ωB97M-V/SMD//B3LYP-D4 predicts that the transition state in the aqueous cleavage of the Si-C bond of SiF3-CH3 (a cluster model of a low-k organosilicate) by HF (no further explicit waters, etchant at 1 mol/L, direct path with no adduct; at this point: Si-F forms, Si-C breaks and H transfer) has a WBI(Si–C_leaving) of 0.56, an intrinsic atomic orbital partial charge on the central silicon atom of 2.06 e, a partial charge on the leaving carbon from intrinsic atomic orbital analysis of -0.94 e and a Si-F WBO (bond being formed) of 0.35.

DFT-PBEsol predicts that polar o-ZrO2 with 3.12% of the cations replaced by Zn and 1.56% of the O sites left vacant as compensation ((111) thin film under 0% epitaxial strain, equal biaxial, one Zr31ZnO63 SQS supercell, single-domain, Cartesian 1 along the longest lattice vector of the polar cell, 3 along +P with fluorite as the zero of polarization) (remark: not checked against measurements) has an e33 of -1.45 C/m2, an e31 of -1.56 C/m2, an e32 of -1.82 C/m2, an e15 of -0.23 C/m2 and an e24 of 0.72 C/m2.

hybrid DFT (HSE06) gives HfPdGa (space group P-62c) (r2SCAN-optimized geometry) a specific Sharvin conductance, (0001) plane of 0.268 ×10¹⁵ S/m², a specific Sharvin conductance, (10-10) plane of 0.0905 ×10¹⁵ S/m², a specific Sharvin conductance, (11-20) plane of 0.0933 ×10¹⁵ S/m² and a specific Sharvin conductance, (10-11) plane of 0.194 ×10¹⁵ S/m².

r2SCAN+rVV10//rev-vdW-DF2 predicts that the reaction Ir(EtCp)(CO)* → Ir(CO)* + (EtCp)* on Ir(111) (remark: the same calculation in rev-vdW-DF2 missed its lab check) has a forward barrier Ea,fwd, referenced to the adsorbed reactant of 0.67 eV.

r2SCAN ΔSCF on HSE06 geometries predicts that an O atom (bonded to 2 Zn at 1.85 to 1.87 Å and 1 In at 2.01 Å; 3.8 Å from the defect's centre; at the interface) at an O vacancy with added F (charge +1; 0.8 Å into the amorphous InGaZnO4 from the interface) in a stack of amorphous HfO2 on amorphous InGaZnO4 (remark: atoms' shifts narrowly missed their lab check; one small model of the interface; includes a wider rearrangement of the stack; atoms move off their sites) has an O 1s BE shift (reference: mean peak position inside the amorphous InGaZnO4, defect absent) of -0.37 eV.

binary-encounter-Bethe (BEB) theory on Hartree-Fock orbitals with an ωB97M-V threshold predicts that gaseous ZrCl2(NEt2) (name: dichloro(diethylamido)zirconium) (remark: not checked against measurements; Hartree-Fock's electronic state may differ from DFT's) has an electron-impact total ionization cross section (TICS) at 50 eV of 21.5 Å², an electron-impact total ionization cross section (TICS) at 70 eV of 22.8 Å², an electron-impact total ionization cross section (TICS) at 100 eV of 22.1 Å², an electron-impact total ionization cross section (TICS) at 200 eV of 17.5 Å², an electron-impact total ionization cross section (TICS) at 500 eV of 10.2 Å² and an electron-impact total ionization cross section (TICS) at 1000 eV of 6.17 Å².

rev-vdW-DF2 gives the adsorbed (CH3)2NNH2 species on the N-terminated (10-11) facet of ε-phase TaN (remark: this method missed its lab check) a ΔE_ads (negative for stable adsorption) of -2.06 eV and a formation energy (gas-phase references: CH4, NH3, H2) of 1.33 eV.

r2SCAN+rVV10 gives the etch step (*N)SiF3 + MeOH(g) → *NH + SiF3(OCH3)(g) (MeOH breaking the last Si-N back bond; once the site has reacted with 2 HF; the site also has a dative bond) on NH2/NH-terminated β-Si3N4(0001) (6.0 NH2/nm², 6.0 NH/nm²) (1.50 nm² surface cell) (remark: the reference surface relaxed to a lower form) a vibrational zero-point correction to ΔE‡ with respect to the pre-reaction adsorption complex of -0.07 eV, a zero-point energy correction to the TS energy with respect to the isolated reactants of -0.02 eV, a ΔZPE_ads (before reaction) of 0.05 eV and a vibrational zero-point energy of the separated products relative to that of the separated reactants of 0.03 eV.

ωB97M-V without VV10//ωB97X-D3(BJ) predicts that gaseous Si(OtBu) (name: (tert-butoxo)silicon) has a total dipole moment of 2.05 D.

HSE06-D3(BJ)//r2SCAN+rVV10 gives tetrakis(dimethylamido)hafnium adsorbed on a full inhibitor layer of hexamethyldisilazane (bound by SiMe3(NHSiMe3) + H* → SiC3H9* + SiC3H11N; 2.5 per nm²) on a-HfO2 (6.7 OH/nm²) (1.19 nm² supercell) (remark: not checked against measurements; one patch of a glass that a learned potential made) a molecular adsorption energy (negative if bound) of -0.92 eV.

ωB97M-V//ωB97X-D3(BJ) gives dissociative electron ionisation of isolated Pt(OH) (products: Pt, OH⁺, 2 e⁻) (remark: not checked against measurements; a ground state's spin is unsure) a thermochemical reaction threshold ΔE(0 K) of 15.90 eV.

DFT (r2SCAN) predicts that a Ge_{Si} center in α-molybdenum disilicide (remark: not checked against measurements) has a minimum principal component of the elastic dipole tensor (positive = expansive) of 3.1 eV, a second-largest principal component of the elastic dipole tensor (positive if the defect expands the lattice) of 3.1 eV and a largest principal value of the elastic dipole tensor (positive for lattice expansion) of 3.9 eV.